Calculated properties

compound  symmetry  functional  result
K2VBr4Cl2  C2/m  r²SCAN+U+rVV10  net spin moment 0.00 μB/atom
C7H8BNO2  P212121  r²SCAN+rVV10  electron effective mass m* 7.10 m_0
YAg2F5  Pnma  r²SCAN  enthalpy of formation -2.79 eV atom⁻¹
KNaZnH4  P21/m  HSE06  calculated min. direct gap 5.47 eV; calculated E_gap with SO coupling 5.23 eV
Ce2PBr2  P-3m1  r²SCAN+rVV10  μ0M 0.17 T; spin polarization at EF 26 %
Ca2Rh3PtSi4  P-4m2  r²SCAN  ⟨q_Bader⟩(Ca) 1.41 e; ⟨q_Bader⟩(Rh) -1.28 e; ⟨q_Bader⟩(Pt) -1.43 e; ⟨q_Bader⟩(Si) 0.61 e
C6H6ClO2PSn  P-1  r²SCAN+rVV10  ⟨q_Bader⟩(Sn) 1.43 e; ⟨q_Bader⟩(H) -0.04 e; ⟨q_Bader⟩(C) -0.15 e; ⟨q_Bader⟩(P) 3.46 e; ⟨q_Bader⟩(O) -1.51 e; ⟨q_Bader⟩(Cl) -0.70 e
calcium manganese chloride (Ca2MnCl6)  Pnnm  r²SCAN+U+rVV10  VB effective density of states at 300 K 6.7e+20 per cm³; separation of the two highest valence bands in the VBM spin channel 0.00 eV; absolute energy difference between the majority- and minority-spin VBMs 0.88 eV
sodium terbium oxide (NaTbO2)  I41/amd  r²SCAN  C11 244 GPa; C12 93.9 GPa; C13 67.8 GPa; C33 107 GPa; C44 63.2 GPa; C66 75.9 GPa
Ir5BeGa4 intermetallic  P4/mmm  r²SCAN  mean interband ε″ (800–2500 nm) 20
Rb2AgBrF8  Immm  r²SCAN  conduction-band density-of-states effective mass 41 m_0; effective density of states at the conduction band edge at 300 K 6.5e+21 per cm³; energy of the next conduction band above the lowest one 2.43 eV; effective mass of holes 19 m_0; mh* (DOS) 20 m_0; VB effective density of states at 300 K 2.2e+21 per cm³
RuIr5 intermetallic  P4/mmm  r²SCAN  N(EF) with SOC 0.88 per eV per atom; binding energy per atom relative to free atoms (SOC included) 6.37 eV atom⁻¹